Calculated properties

| Crystal | Space group | Functional | Electronic density of states near the Fermi level (within about 0.2 eV) [states/eV per atom] |
|---|---|---|---|
| V2NAs | P63/mmc | OFR2 | 0.794 |